Calculated properties

Q: What does r2SCAN+rVV10 give for a cluster of 4 aluminum atoms on the bare (001) face of C54 TiSi₂ (minimum-energy piled-up or vertical arrangement) (remark: the thin slab distorts; the surface is metastable, as it has a lower form)?
A: The shortest Al-Al distance within the cluster is 2.63 Å, the shortest distance to a surface Si atom is 2.40 Å, the net Hirshfeld spin moment on the cluster is 0.0 μB and the adhesion energy against the free cluster frozen in this shape (positive if bound) is 7.52 eV.

Q: What does DFT-PBEsol give for the clean RuAl(110) surface with an adsorbed Al_4 cluster (lowest-energy structure lying parallel to the surface)?
A: The shortest Al-Al distance within the cluster is 2.78 Å, the shortest distance to a surface Ru atom is 2.38 Å, the net Bader charge on the cluster is 3.42 e, the net Hirshfeld spin moment on the cluster is 0.0 μB and the adhesion energy against the free cluster frozen in this shape (positive if bound) is 12.61 eV.

Q: What does r2SCAN+rVV10 give for Al_5 on F-terminated TiN(111), F filling every site of the next N layer (minimum-energy piled-up or vertical arrangement) (remark: an idealized termination)?
A: The shortest Al-Al distance within the cluster is 2.39 Å, the shortest distance to a surface F atom is 1.82 Å, the net Bader charge on the cluster is 1.09 e, the net Hirshfeld spin moment on the cluster is 0.0 μB and the adhesion energy against the free cluster frozen in this shape (positive if bound) is 0.88 eV.